{"compound": "La4Ti5Si4O22", "space_group": "C2/m", "method": "r2SCAN", "volume [Å³/atom]": 12.1}
{"compound": "HfTaGe", "space_group": "Pnma", "method": "r2SCAN", "volume [Å³/atom]": 18.1}
{"compound": "LaTi2Ir2", "space_group": "I4/mmm", "system": "(001) surface", "method": "RPBE", "adsorption energy of CO by RPBE [eV]": -1.53}
{"compound": "La2PdAl4Ge2", "space_group": "I4/mmm", "method": "r2SCAN", "volume [Å³/atom]": 21.0}
{"compound": "ZnAlSbTe", "space_group": "R3m", "system": "start: r²SCAN", "method": "GW (G₀W₀@r2SCAN)", "computed band gap [eV]": 2.29}
{"compound": "Sc8V7WO32 (010)", "space_group": "P1", "method": "r2SCAN", "surface energy [J/m2]": 0.54}
{"compound": "Ba3CaRu2O9", "space_group": "P63/mmc", "system": "interstitial Zn", "method": "r2SCAN", "binding energy of one added Zn atom [eV]": -1.34, "voltage for one added Zn atom [V]": -0.67, "volume that one added Zn atom takes up [Å³]": 18.7, "change of the cell's net moment with one Zn atom added [μB]": 0.00}
{"compound": "Na3GdI3Cl3", "space_group": "R3", "method": "r2SCAN+rVV10", "bulk modulus [GPa]": 20}